rev-vdW-DF2 gives the reaction Pt(CH3)2(CO)2* → Pt(CH3)(CO)2* + CH3* on Si-terminated PtSi(011) (axes b < a < c) precovered with 5.7 Cl per nm² (1.58 nm² cell) a Pt-C distance in the transition state (breaking bond) of 2.41 Å, a magnitude of the transition state's imaginary frequency (rigid slab) of 412 cm-1, a net Bader charge on the adsorbate in the transition state of 0.11 e and a zero-point correction to the forward barrier of -0.03 eV.